Simulation summary

Calculations on WO3 [Pm-3m] with SevenNet-0 (machine-learned potential) yield an E − E(P-421m) of 1.39 meV/atom.